Calculations on neutral interstitial titanium (Tiᵢ) in TiSiC₂ (P3m1) (supercell size: 36 atoms, reference: pure elements) with PBEsol yield a ΔEf of 1.68 eV.